At the GGA-PBE level, monoclinic Nb3Cr2N5 (C2/m) ((100) biaxial strain, ε = +3.6%) shows a DOS within ~0.2 eV of EF of 0.520 states/eV per atom, a DOS spin polarization near EF of 18.15 %, a maximum spin magnetic moment on a single atom of 2.235 μ_B, a strain energy per atom of 36.34 meV/atom and a mean biaxial stress (tension positive) of 14.94 GPa.
According to GGA-PBEsol, monoclinic Ni4SiGe3 (Pm) (uniaxial strain ∥ [010]: +2%, transverse dimensions constant) has a DOS within ~0.2 eV of EF of 0.280 states/eV per atom, a strain energy per atom of 3.445 meV/atom and a tension-positive uniaxial stress of 4.143 GPa.
According to optB88-vdW, hexagonal TiCoSi (P-62m) (-0.75% [0001] uniaxial strain) has a DOS within ~0.2 eV of EF of 0.768 states/eV per atom.
At the GGA-PBE level, trigonal Ti3Se4Te2 (P-3m1) shows a DOS within ~0.2 eV of EF of 0.398 states/eV per atom.
According to GGA-PBE, trigonal Ba2ZrVS6 (P-3m1) ((11-20) biaxial strain, ε = -0.75%) has a DOS within ~0.2 eV of EF of 0.342 states/eV per atom, a DOS spin polarization near EF of 54.20 %, a maximum spin magnetic moment on a single atom of 0.453 μ_B, a strain energy per atom of 0.775 meV/atom and a mean biaxial stress (tension positive) of -0.653 GPa.
According to revPBE, tetragonal Al2NP (P-4m2) has a DOS within ~0.2 eV of EF of 0.071 states/eV per atom, a polycrystalline shear modulus in the Voigt-Reuss-Hill approximation of 62.72 GPa, a modulus of elasticity (Hill average) of 158.1 GPa, a stiffness matrix element C11 of 196.6 GPa, a stiffness matrix element C12 of 52.30 GPa and a stiffness matrix element C13 of 85.44 GPa.
According to LDA, cubic RuTi (Pm-3m) has a DOS within ~0.2 eV of EF of 0.264 states/eV per atom, an average Fermi velocity of 7.486 10⁵ m/s, a polycrystalline shear modulus in the Voigt-Reuss-Hill approximation of 118.1 GPa, a modulus of elasticity (Hill average) of 305.8 GPa, a stiffness matrix element C11 of 470.1 GPa and a stiffness matrix element C12 of 137.1 GPa.
According to GGA-PBEsol, monoclinic NbWSi4 (C2/m) (+1.5% [010] uniaxial strain) has a DOS within ~0.2 eV of EF of 0.259 states/eV per atom.
According to WC, hexagonal NbN (niobium nitride) (P6_3mc) has a DOS within ~0.2 eV of EF of 0.291 states/eV per atom and an average Fermi velocity of 3.228 10⁵ m/s.
At the RPBE level, C15 Be2Cu shows a DOS within ~0.2 eV of EF of 0.161 states/eV per atom.
At the GGA-PBE level, orthorhombic AuNiB (Pmn2_1) (in the PdNiB lattice) shows a DOS within ~0.2 eV of EF of 0.226 states/eV per atom.
At the LAK level, Ta2Br (C2/m) (on the lattice of Ta2Cl) shows a DOS within ~0.2 eV of EF of 0.628 states/eV per atom and an average Fermi velocity of 4.303 10⁵ m/s.
According to RPBE, monoclinic Ir2B3 (C2/m) (-1.5% [001] uniaxial strain) has a DOS within ~0.2 eV of EF of 0.299 states/eV per atom.
According to rev-vdW-DF2, monoclinic ScTaBi2Cl2 (P2/m) has a DOS within ~0.2 eV of EF of 0.465 states/eV per atom.
According to r²SCAN+rVV10, rhombohedral CoPSe3 (R-3) has a DOS within ~0.2 eV of EF of 0.361 states/eV per atom.
At the r²SCAN level, C15 NbCr2 (Fd-3m) (-2% biaxial strain in the (111) plane) shows a DOS within ~0.2 eV of EF of 0.895 states/eV per atom.
According to GGA-PBEsol, cubic InBSF4 (F-43m) has a DOS within ~0.2 eV of EF of 0.074 states/eV per atom.
At the GGA-PBEsol level, hexagonal MgScInC (P-6m2) shows a DOS within ~0.2 eV of EF of 0.522 states/eV per atom.
At the GGA-PBEsol level, rhombohedral MnRu3 (R-3m) (in the MnFe3 lattice) shows a DOS within ~0.2 eV of EF of 1.444 states/eV per atom, an average Fermi velocity of 3.611 10⁵ m/s, a DOS spin polarization near EF of 15.41 % and a maximum spin magnetic moment on a single atom of 1.421 μ_B.
According to GGA-PBEsol, monoclinic Ir7Ni (C2/m) ((100) biaxial strain, ε = -1.2%) has a DOS within ~0.2 eV of EF of 1.059 states/eV per atom, a strain energy per atom of 10.30 meV/atom and a mean biaxial stress (tension positive) of -10.35 GPa.
According to RPBE, tetragonal Ti2Nb2VN5 (I4mm) has a DOS within ~0.2 eV of EF of 0.516 states/eV per atom.
At the r²SCAN+rVV10 level, trigonal Au2Ga2SSe3 (P3m1) shows a DOS within ~0.2 eV of EF of 0.321 states/eV per atom.
According to GGA-PBE, orthorhombic MnFe3Co2Ni2 (Fmmm) ((001) biaxial strain, ε = -1%) has a DOS within ~0.2 eV of EF of 1.005 states/eV per atom, a DOS spin polarization near EF of -68.84 %, a maximum spin magnetic moment on a single atom of 3.111 μ_B, a strain energy per atom of 2.591 meV/atom and a mean biaxial stress (tension positive) of -3.170 GPa.
According to GGA-PBE, HfZrW2Cr2 (Imm2) (+1.6% uniaxial strain along [010], other dimensions held) has a DOS within ~0.2 eV of EF of 0.532 states/eV per atom.
According to RPBE, hexagonal FeSe (iron(II) selenide) (P6_3mc) (remark: not the ground state) has a DOS within ~0.2 eV of EF of 1.841 states/eV per atom, a DOS spin polarization near EF of -76.41 % and a maximum spin magnetic moment on a single atom of 3.157 μ_B.
At the GGA-PBEsol level, VSi (Cmmm) (on the lattice of TiSi) shows a DOS within ~0.2 eV of EF of 0.987 states/eV per atom.
At the PW91 level, rutile vanadium dioxide (P4_2/mnm) (-2% [001] uniaxial strain) shows a DOS within ~0.2 eV of EF of 0.500 states/eV per atom, a DOS spin polarization near EF of 79.18 % and a maximum spin magnetic moment on a single atom of 0.884 μ_B.
According to GGA-PBEsol, monoclinic Cu4O2SeS (P2) ((001) biaxial strain, ε = -0.75%) has a DOS within ~0.2 eV of EF of 0.428 states/eV per atom and a strain energy per atom of 0.767 meV/atom.
According to GGA-PBE, tetragonal Zr4CoHg (I422) has a DOS within ~0.2 eV of EF of 1.296 states/eV per atom.
According to GGA-PBEsol, tetragonal Fe2Co (I4/mmm) (remark: not the ground state; doubtful) has a DOS within ~0.2 eV of EF of 1.758 states/eV per atom and a DOS spin polarization near EF of 41.80 %.
At the r²SCAN level, tetragonal VWGe2Si2 (P4/mmm) ((001) biaxial strain, ε = +2%) shows a DOS within ~0.2 eV of EF of 0.334 states/eV per atom, a strain energy per atom of 13.13 meV/atom and a mean biaxial stress (tension positive) of 7.567 GPa.
According to GGA-PBE, VNbCSi (R3m) (on the lattice of TiNbCSi) has a DOS within ~0.2 eV of EF of 0.932 states/eV per atom and an average Fermi velocity of 3.369 10⁵ m/s.